Computed values

Within the Wannier-Mott model (on r²SCAN's masses and permittivity), AgZnInTe3 (space group C222) (remark: by the Wannier-Mott model) is found to have a computed exciton binding energy included in the optical gap of 0.01 eV.
Within the Wannier-Mott model (on r²SCAN's masses and permittivity), BaGa2GeSe6 (space group P1) (remark: by the Wannier-Mott model) is found to have a computed exciton binding energy included in the optical gap of 0.06 eV.
Within the Wannier-Mott model (on r²SCAN's masses and permittivity), Li2B2Se5 (space group C2/c, no. 15) (remark: by the Wannier-Mott model) is found to have a computed exciton binding energy included in the optical gap of 0.15 eV.
SrGa4Se7 (space group Pmn21, no. 31) was studied in the Wannier-Mott model (on r²SCAN's masses and permittivity) (remark: by the Wannier-Mott model), where its computed exciton binding energy included in the optical gap equals 0.07 eV.
Within the Wannier-Mott model (on r²SCAN's masses and permittivity), CsKTe3 (space group Cmc21) (remark: by the Wannier-Mott model) is found to have a computed exciton binding energy included in the optical gap of 0.14 eV.
Within the Wannier-Mott model (on r²SCAN's masses and permittivity), Rb2SnTe5 (space group I4/mcm, no. 140) (remark: by the Wannier-Mott model) is found to have a computed exciton binding energy included in the optical gap of 0.02 eV.